Computed values

According to r²SCAN, TiNbP2 (P-3m1) has a density of states at the Fermi level of 0.64 per eV per atom. According to r²SCAN, rhombohedral Ca2Y2In3 (#166) has a density of states at the Fermi level of 0.69 per eV per atom.